amorphous Si3N4 surface with 4.3 NH2 nm⁻² and 4.3 NH nm⁻², bis(ethylcyclopentadienyl)ruthenium adsorbed on a full inhibitor layer of 1,2,4-triazole (bound by triazole + NH2* → C2H2N3* + NH3; 3.4 per nm²), less one molecule per cell,, 1.16 nm² supercell | transition-state theory on r²SCAN+rVV10 (remark: not checked against measurements; one patch of a glass that a learned potential made; the slab has a lower form; with estimated vibrations) | Arrhenius activation energy for molecular desorption (250 °C) 1.01 eV | log₁₀ of the Arrhenius prefactor for desorption of the intact molecule, in s⁻¹, at 250 °C 18.2 | log10 of the molecular desorption rate constant in s⁻¹ at 150 °C 6.2 | log10 of the molecular desorption rate constant in s⁻¹ at 250 °C 8.5 | log10 of the molecular desorption rate constant in s⁻¹ at 350 °C 10.0
bare (111) face of copper, pentakis(dimethylamido)tantalum adsorbed, 0.88 nm² supercell | transition-state theory on optB88-vdW//r²SCAN+rVV10 (remark: not checked against measurements; crowded by its periodic images) | Arrhenius activation energy for molecular desorption (250 °C) 1.31 eV | log10 of the molecular desorption rate constant in s⁻¹ at 150 °C 2.6 | log10 of the molecular desorption rate constant in s⁻¹ at 250 °C 5.6 | log10 of the molecular desorption rate constant in s⁻¹ at 350 °C 7.6 | log10 of the molecular desorption rate constant in s⁻¹ at 450 °C 9.1